First-principles data

HSE06 ΔSCF on r2SCAN+rVV10 geometries predicts that a C atom (in C9H21O3Ti; bonded to H, O and 2 C; one of 3 alike) of the adsorbed product of the step O-H* + Ti(OiPr)4 → O-Ti(OiPr)3* + iPrOH on hydroxylated monoclinic HfO2(-111), with 2.3 terminal OH and 2.3 bridging OH per nm² (coverage 0.76 per nm²) (remark: not checked against measurements; the product may have lower forms) has a core-level C 1s binding-energy shift (relative to C bonded to H, O and 2 C in gaseous Ti(OiPr)4) of -0.27 eV.
r2SCAN ΔSCF on HSE06 geometries gives a C atom (bonded to 4 Si at 1.89 to 1.90 Å; 3.2 Å from the defect's centre; 3.2 Å into the 4H-SiC from the interface at the C face (000-1) of 4H-SiC) at interstitial H (charge +1; 2.3 Å into the 4H-SiC from the interface at the C face (000-1) of 4H-SiC) in a stack of nitrided SiO2 on the polar faces of 4H-SiC (remark: atoms' shifts narrowly missed their lab check; one small model of the interface) a ΔE_B(C 1s) relative to the mean E_B inside the 4H-SiC without the defect of 0.45 eV.